DFT results

formula & case & method & remark & result \\
\hline
unimolecular decomposition of TeO(OH)$_2$(g) to Te(OH)$_2$(g) and O(g) & - & CCSD(T)//ωB97X-D3(BJ) & not checked against measurements & dissociation energy at 0 K 4.22 eV \\
the aqueous cleavage of the Si-Si bond of SiH3-SiH3 (a cluster model of silicon) by H3PO4 & 3 further explicit waters, etchant at 1 mol/L, direct path with no adduct & ωB97M-V/SMD//B3LYP-D4 & this method missed its lab check & free energy of activation ΔG$_{act}$ (25 °C, max. rise from reactants or any prior minimum) 132.4 kJ mol⁻¹; base-10 logarithm of the per-bond Eyring rate in s⁻¹ at 25 °C and an etchant concentration of 1 mol L⁻¹ -10.4; log k$_2$ (Eyring, per bond, k$_2$ in M⁻¹ s⁻¹, 25 °C, infinite dilution) -10.4 \\